Computed values

| Crystal | Case | Functional | Remark | Average bond length for the stretching mode [Å] |
|---|---|---|---|---|
| H-covered Si(001)-2×1 | band of the Ge-B stretch of BH2 bonded to two Ge (mixed with the skeletal bend at Ge bonded to B, Ge and two Si; the lower in wavenumber of 2 such; one mode per cell) at the reacting site after the step BH3(g) + H* → BH2* + H2(g) (at a surface Ge atom next to Ge), 2.4 nm² cell | rev-vdW-DF2 | the product may have lower forms | 2.203 |
| dried amorphous SiO2, with strained, exposed Si and 1.4 free OH per nm² | band of the symmetric C-H stretch of CH3 bonded to Si (3 modes per cell) at the reacting site after the step O-H* + SiMe3(NMe2) → O-SiMe3* + HNMe2, 1.5 nm² cell | rev-vdW-DF2 | one small patch, and a learned potential made the glass; the product may have lower forms | 1.103 |